Computed values

Formula & Theory & Remark & log10 k_des (s⁻¹) at 200 °C & log10 k_des (s⁻¹) at 300 °C & log10 k_des (s⁻¹) at 400 °C \\
\hline
N2 adsorbed on the Mo(110) surface & detailed balance with unit sticking on optB88-vdW//rev-vdW-DF2 & the same calculation in rev-vdW-DF2 missed its lab check on binding energies & 0.6 & 3.3 & 5.2 \\